DFT results

Calculations on intermetallic V3Mo2 (I4/mmm, No. 139) (on the lattice of Ti3Mo2) with DFT (PBEsol) yield an intrinsic resistivity at 300 K of 18.6 μΩ-cm.